Simulation summary

| crystal | space group | theory | remark | result |
|---|---|---|---|---|
| NaCl$_2$ | I4/mmm, No. 139 | PBEsol+D3(BJ) | - | volume 23.6 Å³/atom |
| Sc$_2$PtAg | P4/mmm, No. 123 | hybrid DFT (HSE06) | - | stiffness matrix element C44 52.42 GPa; Poisson's ratio (Hill) 0.335; longitudinal sound velocity v$_l$ (polycrystalline) 4.249 km/s; v$_t$ (polycrystal) 2.116 km/s; Debye temperature Θ$_D$ from the average sound velocity 264.8 K |
| Nb$_3$Mo$_2$Co | P4/mmm, No. 123 | HSE12 | - | density of states within about 0.2 eV of the Fermi energy 0.467 states/eV per atom |
| ordered GaI$_{0.5}$Br$_{1.5}$ | Cm, No. 8 | r2SCAN+D3(BJ) | - | m$_e$* 0.41 m0 |
| Ta$_2$Ru$_2$PtCo$_3$ | C2/m, No. 12 | DFT-PBEsol | without LO-TO splitting | highest-frequency Γ mode without LO–TO splitting 278 cm-1 |
| orthorhombic MnPt4Ti2V | Cmmm | DFT (r2SCAN) | - | density of states within about 0.2 eV of the Fermi energy 0.634 states/eV per atom; spin polarisation near the Fermi level -9.18 %; largest atomic spin magnetic moment 4.003 μ_B |
| Rb$_2$PbSb$_2$ | Ibam, No. 72 | DFT (LDA) | doubtful: the gap is so narrow that the bands may be inverted | hole eff. mass (directional harmonic avg.) 0.861 m0 |
| Al$_4$PBiSb$_2$ | P$\bar{4}$m2, No. 115 | DFT-PBEsol | - | Debye temperature Θ$_D$ from the average sound velocity 283.3 K |